| formula | symmetry | case | theory | defect formation energy [eV] |
|---|---|---|---|---|
| In3Ga5As8 | Fmm2, No. 42 | neutral point defect Ga_In (site 2 of 2), 32-atom cell, from the pure elements | r²SCAN | -0.12 |